Crystal, Space group, Theory, Result
CuZn₂Al intermetallic, Pmmn, r2SCAN, imaginary part of the dielectric constant due to interband transitions at 0.5 eV 51; imaginary part of the dielectric constant due to interband transitions at 0.75 eV 43; imaginary part of the dielectric constant due to interband transitions at 1 eV 16; imaginary part of the dielectric constant due to interband transitions at 1.25 eV 13; imaginary part of the dielectric constant due to interband transitions at 1.5 eV 27; imaginary part of the dielectric constant due to interband transitions at 2 eV 45
strontium aluminum oxide (Sr₃Al₄O₉), P1̄, r2SCAN, average Bader volume of Sr 18.1 Å^3; average Bader volume of Al 3.5 Å^3; average Bader volume of O 17.9 Å^3
palladium tin arsenide (Pd₇SnAs₂), I4/mmm, r2SCAN, DOS at E_F with SOC 0.53 per eV per atom
Ca₂Ga₂Al intermetallic, C2/m, r2SCAN, lightness (L*) 79; CIELAB a* 2; b* value -3; colour coordinate C* (CIELAB) 3
holmium gold antimonide (Ho₅Au₂Sb), I4/mcm, r2SCAN, imaginary part of the dielectric constant due to interband transitions at 0.5 eV 53; imaginary part of the dielectric constant due to interband transitions at 0.75 eV 42; imaginary part of the dielectric constant due to interband transitions at 1 eV 38; imaginary part of the dielectric constant due to interband transitions at 1.25 eV 30; imaginary part of the dielectric constant due to interband transitions at 1.5 eV 20; imaginary part of the dielectric constant due to interband transitions at 2 eV 13
SrAg₂Zn₂ intermetallic, I4/mmm, r2SCAN, closest Ag–Zn contact distance 2.62 Å; closest Sr–Ag contact distance 3.47 Å
ruthenium phosphide (Ru₃P₂), P3̄m1, r2SCAN, "plasma frequency 5.33 eV; v_F,rms 5.90 ×10⁵ m/s; ρλ 10.6 ×10⁻¹⁶ Ω m²; ω_p,min 4.74 eV; maximum plasma frequency 5.60 eV; resistivity–mean free path product along the best axis 9.69 ×10⁻¹⁶ Ω m²"
Mg8Rh2Pt, C2/m, r2SCAN, D(E_F) 0.32 per eV per atom
hafnium tin antimonide (HfSnSb), P4/nmm, r2SCAN, electric field gradient V_zz at Hf -6.37 ×10²¹ V/m²; asymmetry parameter η of the Hf EFG tensor 0.00; magnitude of the Hf quadrupole coupling constant 519 MHz; highest-frequency Hf NQR line 111 MHz; electric field gradient V_zz at Sn -19.3 ×10²¹ V/m²; asymmetry parameter η of the Sn EFG tensor 0.00
USb₂ (uranium diantimonide), P4/nmm, r²SCAN+rVV10, centre of gravity of the occupied Sb 5p states with respect to the Fermi energy -2.56 eV
sodium copper indium sulfide (NaCuIn₂S₄), I4̄, r²SCAN with spin–orbit coupling, r2SCAN-calculated gap including spin-orbit effects 0.87 eV
yttrium zinc telluride (Y₂ZnTe₄), Pnma, r²SCAN shifted to the HSE06 gap with spin–orbit coupling, static refractive index n(0) 2.80; high-frequency relative permittivity 7.83; refractive index at a wavelength of 589 nm 3.34; birefringence in the long-wavelength limit 0.009; birefringence value (Δn) at λ = 589 nm 0.070; direct optical absorption onset E_onset at 1 μm⁻¹ 2.07 eV